cubic AlP, (110) surface plane, 17.5 Å thick
functional: HSE06@PBE
CBM depth below vacuum: 4.29 eV

In2S3 [R-3c], (0001) surface, 8.9 Å film
functional: HSE06@PBE
CBM depth below vacuum: 4.83 eV

chalcopyrite CuInSe2 [I-42d], (110) surface, 6.1 Å film
functional: LDA
CBM depth below vacuum: 4.66 eV
measured: CuInSe2 (chalcopyrite, I-42d): electron affinity = 4.58 eV (300 K)

InAs, (110) surface plane, 8.8 Å thick
functional: PBE
CBM depth below vacuum: 4.13 eV
measured: electron affinity = 4.9 eV (single crystal, (110) face, photoelectric threshold minus gap)

wurtzite MgSe [P63mc], (11-20) surface, 10.5 Å film
functional: r²SCAN
CBM depth below vacuum: 3.10 eV

Ga3Se2S, sheet
functional: LDA
CBM depth below vacuum: 3.70 eV

ε-GaTe, freestanding sheet, 3-layer
functional: LDA
CBM depth below vacuum: 4.16 eV

ZrGeTe [P4/nmm], (100) surface, 7.7 Å film
functional: r²SCAN
CBM depth below vacuum: 4.37 eV